Simulation summary

[r2SCAN+rVV10] Zr3TeSe [I4mm]: formation energy per atom = -1.0 eV/atom
[r2SCAN] LuRbCs2H6 [Amm2]: net spin moment = 0.0 μB/atom
[r2SCAN] InNi3N (100) [Cmcm], without spin polarization: surface energy σ = 1.0 J/m²
[r2SCAN] Ni5B3 [I4/mcm]: calculated bandgap energy = 0.0 eV